DFT results

* amorphous Ge30As10Se60: HSE06 (remark: a learned potential made the glass) theoretical gap without tail states 2.255 eV
* amorphous Sb22Te78: r2SCAN+rVV10 (remark: a learned potential made the glass) harmonic heat capacity (500 K) 0.196 J/(g K), harmonic heat capacity (600 K) 0.196 J/(g K)